{"compound": "Li2TaNbO6", "space_group": "#15", "method": "DFT-PBEsol", "remark": "doubtful", "directionally averaged hole effective mass (harmonic mean) [m0]": 1.481}
{"compound": "1T-platinum(IV) selenide", "method": "rVV10", "electronic density of states near the Fermi level (within about 0.2 eV) [states/eV per atom]": 0.226, "arithmetic mean of the Voigt and Reuss shear moduli [GPa]": 31.45, "Hill-averaged Young's modulus [GPa]": 79.12, "elastic constant C11 [GPa]": 159.9, "elastic constant C12 [GPa]": 53.13, "elastic constant C13 [GPa]": 34.56}